AsS₂ in P-3m1
functional: rev-vdW-DF2
density of states within about 0.4 eV of the Fermi level: 0.460 states/eV per atom
shear modulus (Hill average): 17.47 GPa
Young's modulus (Hill average): 46.03 GPa
elastic constant C11: 113.2 GPa
elastic constant C12: 54.57 GPa
elastic constant C13: 16.30 GPa

Sc3Zr3FeBi2 in P-62m
functional: MGGAC
density of states within about 0.4 eV of the Fermi level: 1.071 states/eV per atom

TiZrHf₄N₆ in P-1, B_N (next to 6 Hf), site fraction 1/12
functional: r2SCAN
density of states within about 0.4 eV of the Fermi level: 0.322 states/eV per atom

ZnAu₄Ba₂Ge₃ in P-4m2, Sb_Ge (4-fold site), with 16.7% antimony
functional: LDA
density of states within about 0.4 eV of the Fermi level: 0.460 states/eV per atom